Simulation summary

r2SCAN+rVV10 run on Ba2Mn4SbP3 [P4mm] finished: largest site-resolved magnetic moment = 3.77 μB, magnetization = 0.00 T, lowest energy among non-FM spin configurations, referenced to FM = -447 meV per magnetic atom
r2SCAN run on Sr3NiRu2O9 [C2/c] finished: largest site-resolved magnetic moment = 1.56 μB, magnetization = 0.00 T, lowest energy among non-FM spin configurations, referenced to FM = -38 meV per magnetic atom
r2SCAN+rVV10 run on Mn3Rh3S8 [R-3m] finished: largest site-resolved magnetic moment = 3.99 μB, absolute value of the spin polarization at EF = 100 %
HSE06 run on ZrTiF6 [Fm-3m] finished: largest site-resolved magnetic moment = 1.40 μB, magnetization = 0.00 T, lowest energy among non-FM spin configurations, referenced to FM = -2 meV per magnetic atom
r2SCAN+rVV10 run on Mn3Cu4Be2Bi [P4/nmm] finished: largest site-resolved magnetic moment = 3.81 μB, magnetization = 0.28 T, absolute value of the spin polarization at EF = 15 %
r2SCAN run on Cs11Ni9O20 [P1] (remark: the magnetic order is undecided) finished: largest site-resolved magnetic moment = 2.09 μB, magnetization = 0.05 T, lowest energy among non-FM spin configurations, referenced to FM = 0.0 meV per magnetic atom
r2SCAN run on Cs2NaFe3As4 [Ibam] finished: largest site-resolved magnetic moment = 3.75 μB, magnetization = 0.60 T
r2SCAN run on double perovskite Sr2ZnOsO6 finished: largest site-resolved magnetic moment = 0.90 μB, magnetization = 0.19 T, absolute value of the spin polarization at EF = 100 %, lowest energy among non-FM spin configurations, referenced to FM = 24 meV per magnetic atom